AuCu3-type YTl3; derived from the RPA on formation and cohesion (on PBEsol's orbitals); formation energy of a compound per Tl atom by the RPA: -0.39 eV